First-principles data

AgF (silver fluoride) (space group P63/mmc), (10-10)-oriented surface, outermost layer Ag, subsurface 2 F, from the bulk band edges by r²SCAN → ionization potential 5.82 eV